Computed values

crystal & space group & system & method & result \\
\hline
AgInSe$_{2}$ (silver indium diselenide) & R$\bar{3}$m & +1.5% (11$\bar{2}$0) biaxial strain, out-of-plane dimension fixed & TM & near-Fermi-level density of states (DOS, window half-width ≈ 0.2 eV) 0.231 states/eV per atom; average electron speed at the Fermi level 3.334 10⁵ m/s \\
SrMgPtGe2 & I-4m2 & +0.75% biaxial strain in the (001) plane & r2SCAN meta-GGA & mean atomic volume 20.7 A^3/atom \\